First-principles data

According to r2SCAN meta-GGA, Cs3Y2(NH2)9 (space group R-3c) (remark: has imaginary modes; without LO-TO splitting) has a highest zone-center phonon of 3555 cm⁻¹.
According to r2SCAN + spin-orbit coupling, conduction-band electrons in K2ZrGe2O7 (space group C2/c) has a highest power factor over relaxation time (300 K) of 5.0 ×10¹⁰ W/(m K² s), a highest power factor over relaxation time (600 K) of 11 ×10¹⁰ W/(m K² s) and a highest power factor over relaxation time (900 K) of 18 ×10¹⁰ W/(m K² s).
At the HSE06 + spin-orbit coupling level, K2AgSb (space group Cmcm) shows a undoped Seebeck coefficient with scattering by density of states (900 K) of -934 μV/K.
According to r2SCAN and HSE06, CoAlCr4S8 (space group F-43m) has a highest polar longitudinal frequency of 447 cm-1.
At the r2SCAN+U level, Sr2AlVO5 (space group Ima2) shows a rms displacement along one axis at 298 K (Sr) of 0.077 Å, a rms displacement along one axis at 298 K (Al) of 0.064 Å, a rms displacement along one axis at 298 K (V) of 0.062 Å and a rms displacement along one axis at 298 K (O) of 0.083 Å.
At the r2SCAN + spin-orbit coupling level, conduction-band electrons in MgAs4 (space group P41212) (remark: The undoped crystal's own electrons and holes change the coefficient by 10 μV/K or more up to 10¹⁸ per cm³ at 900 K, and the second set's often at heavier doping and lower temperature too. Those values hang on the gap, and on giving electrons and holes the same relaxation time. r2SCAN usually makes a gap too narrow. HSE06 gives these bands a gap of 1.45 eV) shows a highest power factor over relaxation time (300 K) of 8.0 ×10¹⁰ W/(m K² s), a highest power factor over relaxation time (600 K) of 22 ×10¹⁰ W/(m K² s) and a highest power factor over relaxation time (900 K) of 43 ×10¹⁰ W/(m K² s).
At the r2SCAN meta-GGA level, CaBe2N2 (space group I4/mcm) shows a static dielectric constant of 14.0.
According to r2SCAN+rVV10, ordered Sr0.8Ca0.2S (space group I4/mmm) (evaluated at temperature T = 300 K) has a median free path (heat carriers) of 47 nm, a median speed (heat carriers) of 2.7 km/s and a median lifetime (heat carriers) of 17 ps.
According to r2SCAN+rVV10, BiInS2 (space group C2/m) has a highest mode slope of 8.1 cm-1/GPa, a highest mode Gruneisen parameter of 1.12 and a bulk modulus of 45 GPa.
At the r2SCAN meta-GGA level, Sr2NBr (space group R-3m) shows a rms displacement along one axis at 298 K (Sr) of 0.091 Å, a rms displacement along one axis at 298 K (N) of 0.099 Å and a rms displacement along one axis at 298 K (Br) of 0.110 Å.
At the r2SCAN meta-GGA level, ordered Mg0.8Hg0.2S (space group R3m) (evaluated at temperature T = 300 K) shows a lattice thermal conductivity (a) of 9.0 W/(m K), a lattice thermal conductivity (b) of 9.0 W/(m K) and a lattice thermal conductivity (c) of 1.2 W/(m K).
According to r2SCAN meta-GGA, 2H-AlP has a percent change of axes for 1 percent of volume (a) of 0.34 and a percent change of axes for 1 percent of volume (c) of 0.33.
According to r2SCAN meta-GGA, CaCu3O4 (space group Cmmm) (evaluated at temperature T = 300 K) has a frequency below which heat is carried in 100 nm grains (50%) of 116 cm-1 and a frequency below which heat is carried in 100 nm grains (90%) of 265 cm-1.
At the r2SCAN meta-GGA level, Zr5Al3C (space group P63/mcm) (remark: without LO-TO splitting) shows a highest zone-center phonon of 657 cm⁻¹.
According to r2SCAN + spin-orbit coupling, holes in ZnBe3Se4 (space group P-43m) has a highest power factor over relaxation time (300 K) of 7.7 ×10¹⁰ W/(m K² s), a highest power factor over relaxation time (600 K) of 28 ×10¹⁰ W/(m K² s) and a highest power factor over relaxation time (900 K) of 58 ×10¹⁰ W/(m K² s).
According to HSE06 + spin-orbit coupling, ZrNI (space group R-3m) has a undoped Seebeck coefficient (600 K) of 138 μV/K and a undoped Seebeck coefficient (900 K) of 62 μV/K.
According to r2SCAN meta-GGA, BaSb2B2O7 (space group R32) (remark: without LO-TO splitting) has a highest zone-center phonon of 1008 cm⁻¹.
According to r2SCAN meta-GGA, LaMg2Ni9 (space group R-3m) has a rms displacement along one axis at 0 K (La) of 0.035 Å, a rms displacement along one axis at 0 K (Mg) of 0.057 Å and a rms displacement along one axis at 0 K (Ni) of 0.042 Å.
At the HSE06 + spin-orbit coupling level, electrons in YCrO4F (space group C2/m) shows a Seebeck coefficient at 300 K (doping 1e+18 per cm³) of -576 μV/K, a Seebeck coefficient at 300 K (doping 1e+19 per cm³) of -379 μV/K, a Seebeck coefficient at 300 K (doping 1e+20 per cm³) of -190 μV/K and a Seebeck coefficient at 300 K (doping 1e+21 per cm³) of -56 μV/K.
At the r2SCAN meta-GGA level, MgGa2S4 (space group I-4) shows a highest polar longitudinal frequency of 410 cm-1.
According to r2SCAN meta-GGA, Sr3TbRhO6 (space group R-3c) (evaluated at temperature T = 300 K) has a lattice thermal conductivity within one 100 nm grain (a) of 3.0 W/(m K), a lattice thermal conductivity within one 100 nm grain (b) of 3.0 W/(m K) and a lattice thermal conductivity within one 100 nm grain (c) of 5.2 W/(m K).
According to r2SCAN+rVV10, K3SbSeS3 (space group R3c) (at 300 K) has a frequency below which heat is carried in 100 nm grains (50%) of 42 cm-1 and a frequency below which heat is carried in 100 nm grains (90%) of 145 cm-1.
According to r2SCAN meta-GGA, Ba3Cu3Sc4O12 (space group I4/mcm) has a nearest neighbours (Cu–O) of 1.94 Å, a nearest neighbours (Sc–O) of 2.04 Å and a nearest neighbours (Ba–O) of 2.68 Å.
At the HSE06 + spin-orbit coupling level, holes in CaAgGaF6 (space group P-31c) (remark: The holes are so heavy that they may hop rather than move in bands, which the calculation assumes) shows a Seebeck coefficient at 600 K (doping 1e+18 per cm³) of 842 μV/K, a Seebeck coefficient at 600 K (doping 1e+19 per cm³) of 644 μV/K, a Seebeck coefficient at 600 K (doping 1e+20 per cm³) of 445 μV/K and a Seebeck coefficient at 600 K (doping 1e+21 per cm³) of 246 μV/K.